- cadmium impurity at the (10-11)[1-210] symmetric tilt boundary in hexagonal close-packed titanium, substituting for Ti 2.4 Å from the boundary plane, one solute atom per 0.78 nm²: DFT-r2SCAN (remark: this method missed its lab check) segregation energy from a substitutional site in bulk Ti (negative if bound) 0.17 eV